| formula | symmetry | theory | remark | result |
|---|---|---|---|---|
| ordered Ga0.6Al0.4Sb | I-4m2, #119 | r2SCAN meta-GGA | doubtful | mean lattice thermal conductivity at 300 K 37.88 W/(m K) |
| LiRh2Ga | Fm-3m, #225 | PET-OMat-S (machine-learned potential) | - | lowest optical phonon at the zone centre (negative if imaginary) 156.2 cm⁻¹ |